Crystal; System; Theory; Remark; Result
Si(110) with a single hydrogen atom chemisorbed on each first-layer silicon atom; "etch step (*Si)SiH3 + H(g) → *Si• + SiH4(g) (H• breaking the last Si-Si back bond; once the site has reacted with 2 H2), computational cell spanning 1.25 nm² in the surface plane"; r2SCAN+rVV10; "this method missed its lab check on barriers; no saddle was found; semilocal DFT tends to lower or remove radicals' barriers"; "activation barrier (from the start of the path) 0.00 eV; overall barrier (largest rise from any state to a later one, desorption included) 0.23 eV"
aminated monoclinic HfO2(001) with bridging NH2 at 3.8 per nm² and bridging OH at 3.8 per nm²; etch step *Hf + *OH + HI(g) → *Hf-I + H2O(g) (HI turning OH into H2O), simulation cell with a 1.06 nm² cross-section parallel to the surface; HSE06-D3(BJ)//r2SCAN+rVV10; "not checked against measurements; the surface is metastable, as it has a lower form"; "activation barrier (from the adsorbed state) 0.09 eV; transition-state energy (relative to the separated reactants) -0.32 eV"
β-Si3N4(0001) with 6.0 NH2 and 6.0 NH per nm²; etch step (*N)2(*NH)SiH + HF(g) → (*N)2SiHF···*NH2 (HF adding across the Si-N back bond (to *NH)), 1.50 nm² cell; RPBE//r2SCAN+rVV10; "r2SCAN+rVV10 missed its lab check on barriers; a higher saddle may lie on the way"; "activation barrier (from the adsorbed state) 1.22 eV; transition-state energy (relative to the separated reactants) 0.75 eV; reverse barrier 0.28 eV"
amorphous SiCN:H dielectric whose H atomic fraction is 39% (represented by Si36N22C28H54); reaction Si-H + NH3 → Si-NH2 + H2 of one molecule with one Si-H bond, for the bond that gave the lowest TS in the search; PBE0-D3(BJ) on r2SCAN+rVV10 geometries; "barely checked against measurements; the glass is a bond-switching model; probably about 0.2 eV too low, to judge by coupled cluster on molecules"; activation barrier (from the molecule's lowest state beside the bond) 1.21 eV
amorphous SiO2; reaction Si-O + NH3 → Si-NH2 + H-O of one molecule with one Si-O bond, at one 1.61 Å bond picked as typical, with the attacked Si bonded to 4 O, and the leaving O to 2 Si at an angle of 158° to the bond; PBE0-D3(BJ) on r2SCAN+rVV10 geometries; "barely checked against measurements; a learned potential made the glass; other bonds change too; probably about 0.2 eV too low, to judge by coupled cluster on molecules; includes the molecule's move from another atom, where it may react more easily"; activation barrier (from the molecule's lowest state beside the bond) 2.35 eV
ruthenium (0001) surface with an ordered (2×2) oxygen adlayer in hcp hollows at 1/4 monolayer coverage; reaction RuO4 → RuO3* + O*, cell footprint 1.01 nm²; RPBE//r2SCAN+rVV10; "r2SCAN+rVV10 missed its lab check on barriers; a lower, reacted state exists; its electronic state is in doubt"; activation barrier (from the adsorbed state) 0.30 eV
clean (100) surface of Cu; reaction MoO2Cl2 → MoO2Cl* + Cl* (dissociative adsorption), cell cross-section 1.01 nm² parallel to the surface; r2SCAN+rVV10; this method missed its lab check on barriers; "activation barrier (from the adsorbed state) 0.12 eV; transition-state energy (relative to the separated reactants) -1.98 eV; reverse barrier 0.20 eV"
bare tungsten(110); reaction Ru(chd)(CO)3 → Ru(chd)(CO)2* + CO* (Ru(chd)(CO)3 = tricarbonyl(1,3-cyclohexadiene)ruthenium), cell footprint 1.13 nm²; optB88-vdW//r2SCAN+rVV10; r2SCAN+rVV10 missed its lab check on barriers; "activation barrier (from the adsorbed state) 0.38 eV; transition-state energy (relative to the separated reactants) -4.32 eV"
a-Al2O3 with 7.2 F atoms/nm²; etch step HBr(g) → Br (on 1 Al) + H (on 1 O) (HBr splitting its H-Br bond, starting over Al and O), computational cell spanning 1.11 nm² in the surface plane; RPBE//r2SCAN+rVV10; "not checked against measurements; a lower path may exist; a surface atom is also pulled from its site; one patch of a glass that a learned potential made; the surface is metastable, as it has a lower form"; "activation barrier (from the adsorbed state) 0.45 eV; transition-state energy (relative to the separated reactants) 0.22 eV"
hydroxylated monoclinic ZrO2(-111), with 4.5 bridging OH per nm²; reaction Mo(CO)6 → Mo(CO)5* + CO, 1.33 nm² cell; HSE06-D3(BJ)//r2SCAN+rVV10; r2SCAN+rVV10 missed its lab check on barriers; "activation barrier (from the adsorbed state) 1.07 eV; transition-state energy (relative to the separated reactants) 0.25 eV"
bare rhodium(111); reaction aniline → NHPh* + H* (by N-H scission), cell footprint 0.99 nm²; r2SCAN+rVV10; "this method missed its lab check on barriers; r2SCAN+rVV10's magnetism here may be an artefact"; "activation barrier (from the adsorbed state) 1.07 eV; transition-state energy (relative to the separated reactants) -2.18 eV"
clean TiN(100); "reaction [C5H7O2]* + Mo(PhEt)2 → [C5H7O2]Mo(PhEt)* + PhEt (Mo(PhEt)2 = bis(ethylbenzene)molybdenum) at a full inhibitor layer of acetylacetone (enol) (bound by Hacac → C5H7O2* + ½ H2; 3.4 per nm²), less one molecule per cell,, cell footprint 1.78 nm²"; r2SCAN+rVV10; "not checked against measurements; from a constrained structure, not a true saddle; its electronic state is in doubt"; activation barrier (from the adsorbed state) 3.10 eV
InGaZnO4 in non-crystalline form; reaction Zn-O + H2O → Zn-OH + H-O of one molecule with one Zn-O bond, at one representative 1.89 Å Zn–O bond, attacked Zn coordinated by 4 O, leaving O by 2 Ga and 1 Zn at 114° and 128° to that bond; r2SCAN+rVV10; "barely checked against measurements; a learned potential made the glass; other bonds change too; probably about 0.2 eV too low, to judge by coupled cluster on molecules; the search is unsure in glasses with a metal; includes the molecule's move from another atom, where it may react more easily; the attacked bond doesn't fully break"; activation barrier (from the molecule's lowest state beside the bond) 1.25 eV
amorphous AlF3 (a-AlF3); ligand transfer F* + AlCl(CH3)2 → CH3* + AlFCl(CH3), which hands CH3 to a top Al atom (originally bonded to 5 F), simulation cell with a 1.39 nm² cross-section parallel to the surface; HSE06-D3(BJ)//r2SCAN+rVV10; "r2SCAN+rVV10 missed its lab check on barriers; a higher saddle may lie on the way; one site of one small amorphous model; the barrier may be largely the molecule's release from another site"; "activation barrier (from the adsorbed state) 1.47 eV; transition-state energy (relative to the separated reactants) -0.66 eV; reverse barrier (from the adsorbed products) 1.16 eV; overall barrier (largest rise from any state to a later one, desorption included) 2.05 eV"
Si0.5Ge0.5(100)-2×1 capped with one Cl per dimer atom; "etch step (*Si)SiCl3 → *SiCl + SiCl2(g) (SiCl2 leaving; once the site has reacted with 2 HCl), simulation cell with a 1.22 nm² cross-section parallel to the surface"; ωB97M-V//r2SCAN+rVV10; "r2SCAN+rVV10 missed its lab check on barriers; includes the strain of a crowded layer; one random arrangement of the alloy"; "activation barrier 1.76 eV; reverse barrier (from the adsorbed products) 0.67 eV"
otherwise H-covered Si(001)-2×1, with one C atom in the nearest like top site that isn't bonded to the site; reaction Si2H6(g) → SiH3* + SiH3* (dissociative adsorption) at the two atoms of one dimer (bare Si and bare Si), 2.36 nm² cell; r2SCAN+rVV10; this method missed its lab check on barriers; "activation barrier (from the adsorbed state) 0.43 eV; transition-state energy (relative to the separated reactants) 0.00 eV; reverse barrier 2.64 eV; overall barrier (largest rise from any state to a later one) 0.43 eV"
a-SiO2 with OH:Si = 1:6 (Si36O75H6 cell); reaction Si-OH + H2O → Si-OH + H2O of one molecule with one Si-OH bond, avg. over 3 typical bond sites; r2SCAN on r2SCAN+rVV10 geometries; "barely checked against measurements; the glass is a bond-switching model; probably about 0.2 eV too low, to judge by coupled cluster on molecules; at some sites it includes the molecule's move from another atom, where it may react more easily"; activation barrier (from the molecule's lowest state beside the bond) 1.27 eV
amorphous Ta2O5 with 4.7×10¹⁴ OH/cm²; reaction O-H* + HfCp2Cl2 → O-Hf(C5H5)2Cl* + HCl (HfCp2Cl2 = dichlorobis(cyclopentadienyl)hafnium), cell footprint 1.27 nm²; HSE06-D3(BJ)//r2SCAN+rVV10; "r2SCAN+rVV10 missed its lab check on barriers; one patch of a glass that a learned potential made; the slab has a lower form"; "activation barrier (from the adsorbed state) 0.82 eV; transition-state energy (relative to the separated reactants) -0.92 eV"
otherwise clean GaN(11-20); "reaction NH3(g) + C2H5* → NH2* + C2H6(g) (exchange with a surface group; the molecule's H atom bonds to the surface group's C atom, and the rest of the molecule stays on the surface) at a surface Ga atom, a neighbouring N bears H, 1.14 nm² cell"; ωB97M-V//r2SCAN+rVV10; not checked against measurements; "activation barrier (from the adsorbed state) 2.00 eV; transition-state energy (relative to the separated reactants) 0.56 eV; reverse barrier (from the adsorbed products) 1.42 eV"
Si42C10O64 model of amorphous silicon oxycarbide containing 9 at.% carbon and no hydrogen; reaction Si-C + NH3 → Si-NH2 + H-C of one molecule with one Si-C bond, at one 1.96 Å bond picked for a low product, with the attacked Si bonded to 3 O and 1 C, and the leaving C to 4 Si at angles of 105°, 106° and 127° to the bond; rev-vdW-DF2 on r2SCAN+rVV10 geometries; "barely checked against measurements; the glass is a bond-switching model; other bonds change too; probably about 0.2 eV too low, to judge by coupled cluster on molecules; the highest of 3 saddles; includes the molecule's move from another atom, where it may react more easily; a higher saddle may lie on the way"; activation barrier (from the molecule's lowest state beside the bond) 2.46 eV
Ge(001)-(2×1):H surface, apart from the reacting sites; "reaction SiH3* + H* → SiH2* + H2(g) (elimination from an adsorbed fragment; the group's H leaves with the other site's H) at neighbouring atoms of two dimers in one row (Ge-SiH3 and Ge-H), cell cross-section 2.56 nm² parallel to the surface"; HSE06-D3(BJ)//r2SCAN+rVV10 with a ωB97M-V cluster correction; "not checked against measurements; may be too high, as the path was followed without spin"; activation barrier 2.59 eV
InF3(01-12); ligand transfer F* + BCl3 → Cl* + BFCl2, which hands Cl to a top In atom (originally bonded to 6 F), 1.17 nm² cell; HSE06-D3(BJ)//r2SCAN+rVV10; "r2SCAN+rVV10 missed its lab check on barriers; a lower path may exist; the saddle may be that of another motion"; "activation barrier (from the adsorbed state) 0.17 eV; transition-state energy (relative to the separated reactants) -0.35 eV; reverse barrier (from an intermediate) 0.91 eV; overall barrier (largest rise from any state to a later one, desorption included) 0.28 eV"
amorphous Si2N2O with 1.7 × 10¹⁴ NH2/cm², 3.4 × 10¹⁴ OH/cm² and 3.4 × 10¹⁴ NH/cm²; etch step (*NH)2(*O)Si(OH) + HF(g) → (*NH)(*O)SiF(OH) + *NH2 (HF breaking the Si-N back bond), site: Si, initial bonds: O 1.62 Å, O 1.66 Å, N 1.70 Å, N 1.73 Å, bond broken: 1.73 Å, cell area: 1.18 nm²; HSE06-D3(BJ)//r2SCAN+rVV10; "r2SCAN+rVV10 missed its lab check on barriers; a higher saddle may lie on the way; its edge-sharing tetrahedra may be unusually reactive; one patch of a glass that a learned potential made; one site of one small amorphous model; the surface is metastable, as it has a lower form"; "activation barrier (from the adsorbed state) 1.08 eV; transition-state energy (relative to the separated reactants) 0.26 eV; reverse barrier 1.15 eV"
HfF4 (100) surface; ligand transfer F* + Hacac → acac* + HF, which hands acac to a top Hf atom (originally bonded to 6 F), simulation cell with a 1.52 nm² cross-section parallel to the surface; ωB97M-V//r2SCAN+rVV10; r2SCAN+rVV10 missed its lab check on barriers; "activation barrier (from the adsorbed state) 0.68 eV; transition-state energy (relative to the separated reactants) -1.49 eV; reverse barrier (from the adsorbed products) 0.27 eV; overall barrier (largest rise from any state to a later one, desorption included) 0.90 eV"